Simulation summary

CsLa2CuSe4 (Cmcm) / r²SCAN / crystallographic density D_x: 5.37 g/cm³ / energy above the lowest-energy combination of other phases: -20 meV per atom / cohesion energy: 4.66 eV per atom
Fe4NiAl8 (I4/mmm) / r²SCAN / volume: 12.3 Å³ per atom
CrMnGaC (P63mc) / GGA-PBE / crystallographic density D_x: 6.99 g/cm³ / energy above the lowest-energy combination of other phases: -3 meV per atom / cohesion energy: 4.77 eV per atom / electronic density of states at the Fermi level N(E_F): 0.48 per eV per atom
Bi1 O2 Tl1 (P4mm, #99) / HSE06+D3 / volume: 18.8 Å³ per atom
In1 Mn2 Pd2 Rh2 Sn1 (R3̄m, #166) / r²SCAN / E_form: -0.55 eV per atom
C3 Ta1 U2 (R3̄m, #166) / GGA-PBEsol / Hubbard-I f-to-conduction-band excitation energy: 2.3 eV
Ac1 Br3 (P6₃/m, #176) / r2SCAN+rVV10 / E_form: -2.39 eV per atom
DySe (Fm-3m) / GGA-PBE / volume: 23.8 Å³ per atom
Cs1 Cu3 O2 (P6₃/mmc, #194) / r²SCAN / net magnetic moment μ: 0.00 μ_B/atom
CaNiMn2O5 (P21/m) / r²SCAN / net magnetic moment μ: 0.00 μ_B/atom
LiBaSb (P63/mmc) / r²SCAN / net magnetic moment μ: 0.00 μ_B/atom
C1 Co3 Sc1 (Pm3̄m, #221), no spin / r²SCAN / volume: 10.8 Å³ per atom
Hf1 O2 Ti2 (Cmmm, #65) / r²SCAN / volume: 12.1 Å³ per atom
Fe2 Ge2 Lu1 (Pbcm, #57) / r²SCAN / site magnetic moment (max.): 2.59 μB / magnetisation μ_0M: 0.00 T / unsigned degree of spin polarisation at E_F: 0.0 % / FM stabilisation energy against the most favourable competing order: -179 meV per magnetic atom
Ga1 Li1 O4 Zn2 (Cmcm, #63) / r²SCAN / net magnetic moment μ: 0.00 μ_B/atom
Be3 Sc6 Si8 (P6̄2m, #189) / r²SCAN / volume: 16.0 Å³ per atom